Computed values

YPdSb (space group P6₃mc, No. 186) by r2SCAN → calculated band gap 0.00 eV
Na2LiRhH4 (space group Cmcm) by HSE06 → calculated band gap 1.45 eV
LiBa₂InO₄ (space group I4̄, No. 82) by r²SCANh → calculated band gap 4.07 eV
Mo₅O₁₄F₂ (space group Cm, No. 8) by HSE06 → calculated band gap 3.37 eV
K₁₀MgSc₈GeS₂₀ (space group P2, No. 3) by HSE06 → calculated band gap 1.75 eV
InVMo₂Se₆ (space group P3m1, No. 156) by r2SCAN → calculated band gap 0.00 eV
Ag2AlIO6 (space group R3) by HSE06 → calculated band gap 2.02 eV
C₁₆H₈N₄Se (space group P2₁, No. 4) by HSE06 → calculated band gap 0.78 eV
InAsSe₃ (space group Fdd2, No. 43) by r²SCAN+rVV10 → calculated band gap 1.12 eV
Ba₂MgO₃ (space group C2/c, No. 15) by HSE06 → calculated band gap 5.08 eV
Na₄CuO₃ (space group Immm, No. 71) by HSE06 → calculated band gap 1.70 eV
KCuTe (space group P63/mmc) by HSE06 → calculated band gap 1.74 eV